First-principles data

rev-vdW-DF2 predicts that the reaction Rh(C2H4)2(Cp)* + H* → Rh(C2H4)2* + CpH* on Rh(111) precovered with 12.7 H per nm² (1.57 nm² cell) (remark: this method missed its lab check on clean surfaces' barriers; the barrier may be too high, as the path starts above the reactants' lowest state; only an estimate, as no saddle converged) has an activation energy relative to the separately adsorbed reactants of 2.09 eV.